Computed values

formula & symmetry & case & measured & method & remark & result \\
\hline
tetragonal AlSc2N3 & I4/mmm & biaxially strained by +2% in the (001) plane & - & PBEsol & - & atomic volume 10.6 A^3/atom \\
rhombohedral silver aluminium selenide (AgAlSe2) & R-3m & - & - & r²SCAN & - & enthalpy of formation -0.62 eV per atom \\
1T-zirconium ditelluride & P-3m1 & +4.5% strain along [1-100], no Poisson relaxation & - & r2SCAN+rVV10 & - & density of states within about 0.2 eV of the Fermi energy 0.176 states/eV per atom; average band velocity magnitude at EF 3.317 10⁵ m/s \\
monoclinic AuNa4IBrCl & P2/m & -1.6% [001] uniaxial strain & - & r²SCAN & - & atomic volume 26.9 A^3/atom \\
CaZnAl & P-62m & - & - & PBEsol & - & room-temperature resistivity 19.8 μΩ·cm \\
monoclinic H4SnP2F2 & C2/m & (001) biaxial strain, ε∥ = -3%, ε⊥ = 0 & - & rVV10 & - & frequency of the lowest Γ-point optical mode (negative values denote imaginary frequencies) 37.71 1/cm \\
Sr3SSe2 & P-3m1 & - & - & LMBJ & - & hole effective mass (harmonic mean over directions) 0.639 m0 \\
tetragonal Al2Ru3Ta & P4/mmm & - & - & HISS & - & K0 253 GPa \\
orthorhombic Ga4In2PAs5 & Pmm2 & -3.6% strain along [001], no Poisson relaxation & - & HSE06 & - & calculated minimum vertical band gap 1.244 eV; strain-induced change in total energy 10.91 meV per atom; uniaxial tensile stress (negative in compression) -4.054 GPa \\
tetragonal ordered Ta0.5Nb0.5CoSi & P-4m2 & - & - & r²SCAN & doubtful & hole effective mass (harmonic mean over directions) 0.604 m0 \\
Ni2B & I4/mcm & +2% biaxial strain in the (001) plane, other dimensions held & unstrained Ni2B (I4/mcm): band gap = 0 eV (metallic, no gap) & HSE06 & - & calculated VBM–CBM gap 0.00 eV \\
orthorhombic Cu3Ba2P & Pmm2 & fixed Ba2Pd3P cell & - & PBEsol & - & density of states within about 0.2 eV of the Fermi energy 0.425 states/eV per atom; Drude plasma energy ħω_p averaged over directions 3.253 eV; orientationally averaged ρλ figure of merit 23.03 10⁻¹⁶ Ω m² \\